Computed values

Calculations on amorphous Ga-Zn oxide (Ga:Zn = 1:1) (defect-free) with LAK ΔSCF on r2SCAN geometries (remark: such values missed their lab check; a learned potential made the glass) yield a change in the mean binding-energy difference O 1s less Zn 2p (relative to crystalline ZnO, highest of 8 quenched samples) of 0.06 eV and a scatter (1σ) of the change in the mean binding-energy difference O 1s less Zn 2p (over 8 quenched samples) of 0.1 eV.